First-principles data

Calculations on a (11$\bar{2}$0)-oriented slab of KIrS$_2$ (approximately 11 Å thick, indexed in the ordered unit cell, with Cs on the outermost K sites) with GGA-PBEsol yield an ionization potential (IP) of 2.73 eV.
Calculations on the (100) surface of BiPO4 [Cmcm] (3.5 Å film) with r2SCAN+D3(BJ)-ATM yield an ionization potential (IP) of 7.55 eV.
With DFT-LDA, we obtain for the (11-20) surface of Sr2PtNiO6 [R-3] (5.6 Å film) an ionization potential (IP) of 4.96 eV.
With vdW-DF3-opt1, we obtain for the (001) surface of triclinic InSeO3F [P-1] (19.6 Å thin film) an ionization potential (IP) of 7.22 eV.
Calculations on a K$_2$SbBr$_5$(001) slab [C2] (film thickness 15.7 Å) with r²SCAN yield an ionization potential (IP) of 5.92 eV.
Calculations on the (001) surface of AgPbAsS3 [P21/c] (10.9 Å film) with rev-vdW-DF2 yield an ionization potential (IP) of 5.60 eV.
Calculations on a CuIn$_2$AsTe$_2$(100) slab [I$\bar{4}$m2] (film thickness 8.7 Å) with GGA-PBEsol yield an ionization potential (IP) of 4.37 eV.
In the lab, HgSe (F-43m) shows an ionisation energy of 5.8 eV (photoelectric threshold). With TASK, we obtain for the (110) surface of HgSe [Pmn21] (7.8 Å film) an ionization potential (IP) of 5.57 eV.
Calculations on an Ag$_4$SiSe$_4$(010) slab [Cm] (film thickness 8.8 Å) with r²SCAN yield an ionization potential (IP) of 5.66 eV.
Calculations on a Cs$_2$AgCl$_7$(010) slab [I4/mmm] (film thickness 11.3 Å) with r²SCAN yield an ionization potential (IP) of 7.12 eV.
Calculations on the (010) surface of CaLaAgTe3 [P21/m] (4.3 Å film) with HSE yield an ionization potential (IP) of 5.92 eV.
Calculations on an atomically thin sheet of Li$_2$TeCl$_6$ [P$\bar{3}$1m] (1 ML) with vdW-DF3-opt1 yield an ionization potential (IP) of 7.49 eV.